r²SCAN+rVV10 gives monoclinic Nb2PdS2Se4 (No. 12) a mean atoms-in-molecules (AIM) charge on Pd of 0.11 e, a mean atoms-in-molecules (AIM) charge on Nb of 1.79 e, a mean atoms-in-molecules (AIM) charge on Se of -0.52 e and a mean atoms-in-molecules (AIM) charge on S of -0.81 e.